First-principles data

formula; symmetry; functional; remark; energy relative to the composition-weighted average of NiSn and NiIn in their P63/mmc forms [meV/atom]
Ni2InSn; P-6m2; DFT (PBEsol); doubtful; -4.808